reaction RhCp(CO)2* → Rh(cyclo[CCHCHCHCH])(CO)2* + H* on Rh(211) precovered with 7.9 O per nm², 1.78 nm² cell by harmonic transition-state theory on optB88-vdW//rev-vdW-DF2 (remark: the same calculation in rev-vdW-DF2 missed its lab check on clean surfaces' barriers; the layer rearranges into a higher form than its reference, and a lower one may exist; an adsorbate's ring lies on the surface, and has nearly left its metal; may be too fast, as any rise to the separated fragments isn't counted) -> log10 of the forward rate constant in s⁻¹ (200 °C) 5.8, log10 of the forward rate constant in s⁻¹ (300 °C) 7.1, log10 of the forward rate constant in s⁻¹ (400 °C) 8.0